the Fe-Ni compound FeNi2 (Cmmm) (+0.75% biaxial strain in the (100) plane) was studied in EAM (force field), where its energy relative to the unstrained cell equals 1.222 meV/atom and its mean in-plane stress, positive in tension equals 2.390 GPa. ordered Sn0.375Si0.625 (P-43m) was studied in GGA-PBE, where its energy of formation equals 0.15 eV/atom.